Simulation summary

With r2SCAN, we obtain for MgSi23 in Pm-3n, No. 223 an average vibrational frequency of the magnesium atoms of 85 1/cm and an average vibrational frequency of the silicon atoms of 319 1/cm. Calculations on Mn3Co20B6 in Fm-3m, No. 225 (at 300 K) with r2SCAN yield a cubic force at classical thermal amplitudes (% of harmonic) of 15, a four-phonon percentage of the total scattering rate of heat-carrying phonons of 3 and a coherence contribution to lattice thermal conductivity in percent of 5. Calculations on Mg4B6O12S in I-43m with r2SCAN yield a static dielectric constant κ of 7.7. Calculations on Ba2GaBiO in P21/m with r2SCAN+rVV10 yield a specific heat at constant volume at 298 K of 0.207 J g⁻¹ K⁻¹.